r2SCAN+rVV10 gives SrZrSe3 in No. 62 a r.m.s. amplitude of vibration of selenium parallel to the a axis at 298 K of 0.097 Å, an rms displacement u_rms of Se along [010] at T = 298 K of 0.088 Å and an rms thermal displacement of Se atoms parallel to c at 298 K of 0.094 Å.

r²SCAN predicts that K2BeO2 in No. 14 has a r.m.s. amplitude of vibration of potassium parallel to the a axis at 298 K of 0.141 Å, an rms displacement u_rms of K along [010] at T = 298 K of 0.142 Å, an rms thermal displacement of K atoms parallel to c at 298 K of 0.138 Å, a r.m.s. amplitude of vibration of beryllium parallel to the a axis at 298 K of 0.120 Å, an rms displacement u_rms of Be along [010] at T = 298 K of 0.119 Å and an rms thermal displacement of Be atoms parallel to c at 298 K of 0.112 Å.

r²SCAN gives NiSi3P4 in No. 121 an rms thermal displacement of Ni atoms parallel to c at 298 K of 0.074 Å, an rms vibrational amplitude of nickel in a direction perpendicular to c at 298 K of 0.075 Å, an rms thermal displacement of Si atoms parallel to c at 298 K of 0.074 Å, an rms vibrational amplitude of silicon in a direction perpendicular to c at 298 K of 0.075 Å, an rms thermal displacement of P atoms parallel to c at 298 K of 0.072 Å and an rms vibrational amplitude of phosphorus in a direction perpendicular to c at 298 K of 0.073 Å.

r²SCAN predicts that Na2BSO4F3 in No. 2 has a r.m.s. amplitude of vibration of sulfur parallel to the a axis at 298 K of 0.101 Å, an rms displacement u_rms of S along [010] at T = 298 K of 0.102 Å, an rms thermal displacement of S atoms parallel to c at 298 K of 0.100 Å, a r.m.s. amplitude of vibration of oxygen parallel to the a axis at 298 K of 0.126 Å, an rms displacement u_rms of O along [010] at T = 298 K of 0.132 Å and an rms thermal displacement of O atoms parallel to c at 298 K of 0.127 Å.

r²SCAN gives MnSiN2 in Pna21 a r.m.s. amplitude of vibration of manganese parallel to the a axis at 298 K of 0.075 Å, an rms displacement u_rms of Mn along [010] at T = 298 K of 0.069 Å, an rms thermal displacement of Mn atoms parallel to c at 298 K of 0.073 Å, a r.m.s. amplitude of vibration of silicon parallel to the a axis at 298 K of 0.055 Å, an rms displacement u_rms of Si along [010] at T = 298 K of 0.055 Å and an rms thermal displacement of Si atoms parallel to c at 298 K of 0.055 Å.

r²SCAN predicts that SrCu2O2 in No. 141 has an rms thermal displacement of Sr atoms parallel to c at 298 K of 0.082 Å, an rms vibrational amplitude of strontium in a direction perpendicular to c at 298 K of 0.103 Å, an rms thermal displacement of Cu atoms parallel to c at 298 K of 0.129 Å, an rms vibrational amplitude of copper in a direction perpendicular to c at 298 K of 0.110 Å, an rms thermal displacement of O atoms parallel to c at 298 K of 0.091 Å and an rms vibrational amplitude of oxygen in a direction perpendicular to c at 298 K of 0.123 Å.

r²SCAN gives SrCaSn2O6 in No. 31 a r.m.s. amplitude of vibration of tin parallel to the a axis at 298 K of 0.053 Å, an rms displacement u_rms of Sn along [010] at T = 298 K of 0.053 Å, an rms thermal displacement of Sn atoms parallel to c at 298 K of 0.054 Å, a r.m.s. amplitude of vibration of oxygen parallel to the a axis at 298 K of 0.085 Å, an rms displacement u_rms of O along [010] at T = 298 K of 0.084 Å and an rms thermal displacement of O atoms parallel to c at 298 K of 0.082 Å.

r²SCAN gives Li3Y(BO3)2 in No. 14 a r.m.s. amplitude of vibration of lithium parallel to the a axis at 298 K of 0.108 Å, an rms displacement u_rms of Li along [010] at T = 298 K of 0.106 Å, an rms thermal displacement of Li atoms parallel to c at 298 K of 0.110 Å, a r.m.s. amplitude of vibration of yttrium parallel to the a axis at 298 K of 0.068 Å, an rms displacement u_rms of Y along [010] at T = 298 K of 0.078 Å and an rms thermal displacement of Y atoms parallel to c at 298 K of 0.065 Å.

r²SCAN gives MgZnGeO4 in No. 91 an rms thermal displacement of O atoms parallel to c at 298 K of 0.067 Å and an rms vibrational amplitude of oxygen in a direction perpendicular to c at 298 K of 0.066 Å.

r²SCAN predicts that Pt3Si in No. 62 has a r.m.s. amplitude of vibration of platinum parallel to the a axis at 298 K of 0.083 Å, an rms displacement u_rms of Pt along [010] at T = 298 K of 0.079 Å, an rms thermal displacement of Pt atoms parallel to c at 298 K of 0.083 Å, a r.m.s. amplitude of vibration of silicon parallel to the a axis at 298 K of 0.086 Å, an rms displacement u_rms of Si along [010] at T = 298 K of 0.083 Å and an rms thermal displacement of Si atoms parallel to c at 298 K of 0.090 Å.

r²SCAN predicts that Cu3PSe4 in No. 31 has a r.m.s. amplitude of vibration of copper parallel to the a axis at 298 K of 0.132 Å, an rms displacement u_rms of Cu along [010] at T = 298 K of 0.128 Å, an rms thermal displacement of Cu atoms parallel to c at 298 K of 0.121 Å, a r.m.s. amplitude of vibration of phosphorus parallel to the a axis at 298 K of 0.090 Å, an rms displacement u_rms of P along [010] at T = 298 K of 0.088 Å and an rms thermal displacement of P atoms parallel to c at 298 K of 0.084 Å.

r2SCAN+rVV10 predicts that Ge2SeS in No. 11 has a r.m.s. amplitude of vibration of germanium parallel to the a axis at 298 K of 0.129 Å, an rms displacement u_rms of Ge along [010] at T = 298 K of 0.108 Å, an rms thermal displacement of Ge atoms parallel to c at 298 K of 0.123 Å, a r.m.s. amplitude of vibration of selenium parallel to the a axis at 298 K of 0.121 Å, an rms displacement u_rms of Se along [010] at T = 298 K of 0.098 Å and an rms thermal displacement of Se atoms parallel to c at 298 K of 0.120 Å.

r²SCAN gives monoclinic InPO4·2H2O a r.m.s. amplitude of vibration of indium parallel to the a axis at 298 K of 0.082 Å, an rms displacement u_rms of In along [010] at T = 298 K of 0.080 Å, an rms thermal displacement of In atoms parallel to c at 298 K of 0.088 Å, a r.m.s. amplitude of vibration of hydrogen parallel to the a axis at 298 K of 0.153 Å, an rms displacement u_rms of H along [010] at T = 298 K of 0.176 Å and an rms thermal displacement of H atoms parallel to c at 298 K of 0.182 Å.

r²SCAN gives Rb2LiPO4 in No. 36 a r.m.s. amplitude of vibration of phosphorus parallel to the a axis at 298 K of 0.088 Å, an rms displacement u_rms of P along [010] at T = 298 K of 0.114 Å, an rms thermal displacement of P atoms parallel to c at 298 K of 0.098 Å, a r.m.s. amplitude of vibration of oxygen parallel to the a axis at 298 K of 0.120 Å, an rms displacement u_rms of O along [010] at T = 298 K of 0.142 Å and an rms thermal displacement of O atoms parallel to c at 298 K of 0.122 Å.

r2SCAN+rVV10 gives CrNbS5 in No. 11 a r.m.s. amplitude of vibration of sulfur parallel to the a axis at 298 K of 0.091 Å, an rms displacement u_rms of S along [010] at T = 298 K of 0.084 Å and an rms thermal displacement of S atoms parallel to c at 298 K of 0.091 Å.

r²SCAN gives Sc3CuO in No. 63 a r.m.s. amplitude of vibration of oxygen parallel to the a axis at 298 K of 0.080 Å, an rms displacement u_rms of O along [010] at T = 298 K of 0.082 Å and an rms thermal displacement of O atoms parallel to c at 298 K of 0.077 Å.

r2SCAN+rVV10 predicts that Cu2CdGeTe2Se2 in No. 5 has a r.m.s. amplitude of vibration of copper parallel to the a axis at 298 K of 0.142 Å, an rms displacement u_rms of Cu along [010] at T = 298 K of 0.136 Å, an rms thermal displacement of Cu atoms parallel to c at 298 K of 0.134 Å, a r.m.s. amplitude of vibration of cadmium parallel to the a axis at 298 K of 0.140 Å, an rms displacement u_rms of Cd along [010] at T = 298 K of 0.132 Å and an rms thermal displacement of Cd atoms parallel to c at 298 K of 0.133 Å.

r2SCAN+rVV10 gives Ba2SnSb2 in Cmc21 a r.m.s. amplitude of vibration of antimony parallel to the a axis at 298 K of 0.110 Å, an rms displacement u_rms of Sb along [010] at T = 298 K of 0.126 Å and an rms thermal displacement of Sb atoms parallel to c at 298 K of 0.128 Å.

r2SCAN+rVV10 predicts that HgP2 in R3m has an rms thermal displacement of Hg atoms parallel to c at 298 K of 0.223 Å, an rms vibrational amplitude of mercury in a direction perpendicular to c at 298 K of 0.236 Å, an rms thermal displacement of P atoms parallel to c at 298 K of 0.161 Å and an rms vibrational amplitude of phosphorus in a direction perpendicular to c at 298 K of 0.094 Å.

r²SCAN predicts that TmBi2O4Cl in No. 123 has an rms thermal displacement of Tm atoms parallel to c at 298 K of 0.086 Å, an rms vibrational amplitude of thulium in a direction perpendicular to c at 298 K of 0.069 Å, an rms thermal displacement of Bi atoms parallel to c at 298 K of 0.075 Å, an rms vibrational amplitude of bismuth in a direction perpendicular to c at 298 K of 0.072 Å, an rms thermal displacement of O atoms parallel to c at 298 K of 0.093 Å and an rms vibrational amplitude of oxygen in a direction perpendicular to c at 298 K of 0.078 Å.

r²SCAN predicts that YbRu2P2 in No. 139 has an rms thermal displacement of Yb atoms parallel to c at 298 K of 0.068 Å, an rms vibrational amplitude of ytterbium in a direction perpendicular to c at 298 K of 0.081 Å, an rms thermal displacement of Ru atoms parallel to c at 298 K of 0.070 Å, an rms vibrational amplitude of ruthenium in a direction perpendicular to c at 298 K of 0.051 Å, an rms thermal displacement of P atoms parallel to c at 298 K of 0.070 Å and an rms vibrational amplitude of phosphorus in a direction perpendicular to c at 298 K of 0.062 Å.

r2SCAN+U gives goethite (FeO(OH)) in No. 62 a r.m.s. amplitude of vibration of hydrogen parallel to the a axis at 298 K of 0.149 Å, an rms displacement u_rms of H along [010] at T = 298 K of 0.152 Å and an rms thermal displacement of H atoms parallel to c at 298 K of 0.103 Å.

r2SCAN+U gives K2LiMnO4 in C2/m a r.m.s. amplitude of vibration of potassium parallel to the a axis at 298 K of 0.133 Å, an rms displacement u_rms of K along [010] at T = 298 K of 0.141 Å, an rms thermal displacement of K atoms parallel to c at 298 K of 0.120 Å, a r.m.s. amplitude of vibration of lithium parallel to the a axis at 298 K of 0.129 Å, an rms displacement u_rms of Li along [010] at T = 298 K of 0.110 Å and an rms thermal displacement of Li atoms parallel to c at 298 K of 0.122 Å.

r²SCAN predicts that MgBeS2 in I-42d has an rms thermal displacement of Mg atoms parallel to c at 298 K of 0.109 Å, an rms vibrational amplitude of magnesium in a direction perpendicular to c at 298 K of 0.096 Å, an rms thermal displacement of Be atoms parallel to c at 298 K of 0.098 Å, an rms vibrational amplitude of beryllium in a direction perpendicular to c at 298 K of 0.096 Å, an rms thermal displacement of S atoms parallel to c at 298 K of 0.092 Å and an rms vibrational amplitude of sulfur in a direction perpendicular to c at 298 K of 0.085 Å.

r²SCAN gives K4Be3O5 in C2/c a r.m.s. amplitude of vibration of oxygen parallel to the a axis at 298 K of 0.124 Å, an rms displacement u_rms of O along [010] at T = 298 K of 0.090 Å and an rms thermal displacement of O atoms parallel to c at 298 K of 0.150 Å.

r2SCAN+U predicts that melilite-type Ba2CoSi2O7 has an rms thermal displacement of O atoms parallel to c at 298 K of 0.091 Å and an rms vibrational amplitude of oxygen in a direction perpendicular to c at 298 K of 0.100 Å.

r²SCAN gives wurtsalt ZnZrN2 an rms thermal displacement of Zn atoms parallel to c at 298 K of 0.061 Å, an rms vibrational amplitude of zinc in a direction perpendicular to c at 298 K of 0.094 Å, an rms thermal displacement of Zr atoms parallel to c at 298 K of 0.074 Å, an rms vibrational amplitude of zirconium in a direction perpendicular to c at 298 K of 0.058 Å, an rms thermal displacement of N atoms parallel to c at 298 K of 0.065 Å and an rms vibrational amplitude of nitrogen in a direction perpendicular to c at 298 K of 0.066 Å.

r²SCAN predicts that Nd2O2Se in No. 164 has an rms thermal displacement of Nd atoms parallel to c at 298 K of 0.067 Å, an rms vibrational amplitude of neodymium in a direction perpendicular to c at 298 K of 0.067 Å, an rms thermal displacement of O atoms parallel to c at 298 K of 0.077 Å, an rms vibrational amplitude of oxygen in a direction perpendicular to c at 298 K of 0.080 Å, an rms thermal displacement of Se atoms parallel to c at 298 K of 0.071 Å and an rms vibrational amplitude of selenium in a direction perpendicular to c at 298 K of 0.079 Å.

r²SCAN predicts that EuFe2P2 in No. 139 has an rms thermal displacement of Eu atoms parallel to c at 298 K of 0.093 Å, an rms vibrational amplitude of europium in a direction perpendicular to c at 298 K of 0.087 Å, an rms thermal displacement of Fe atoms parallel to c at 298 K of 0.091 Å, an rms vibrational amplitude of iron in a direction perpendicular to c at 298 K of 0.071 Å, an rms thermal displacement of P atoms parallel to c at 298 K of 0.091 Å and an rms vibrational amplitude of phosphorus in a direction perpendicular to c at 298 K of 0.078 Å.

r²SCAN gives Bi2(SeO3)3 in P21/c a r.m.s. amplitude of vibration of bismuth parallel to the a axis at 298 K of 0.101 Å, an rms displacement u_rms of Bi along [010] at T = 298 K of 0.097 Å, an rms thermal displacement of Bi atoms parallel to c at 298 K of 0.108 Å, a r.m.s. amplitude of vibration of selenium parallel to the a axis at 298 K of 0.099 Å, an rms displacement u_rms of Se along [010] at T = 298 K of 0.102 Å and an rms thermal displacement of Se atoms parallel to c at 298 K of 0.103 Å.

r2SCAN+rVV10 gives RbNa2Au3As2 in No. 166 an rms thermal displacement of As atoms parallel to c at 298 K of 0.101 Å and an rms vibrational amplitude of arsenic in a direction perpendicular to c at 298 K of 0.128 Å.

r2SCAN+rVV10 predicts that BaMgTe2 in Pnma has a r.m.s. amplitude of vibration of barium parallel to the a axis at 298 K of 0.125 Å, an rms displacement u_rms of Ba along [010] at T = 298 K of 0.107 Å, an rms thermal displacement of Ba atoms parallel to c at 298 K of 0.126 Å, a r.m.s. amplitude of vibration of magnesium parallel to the a axis at 298 K of 0.185 Å, an rms displacement u_rms of Mg along [010] at T = 298 K of 0.123 Å and an rms thermal displacement of Mg atoms parallel to c at 298 K of 0.166 Å.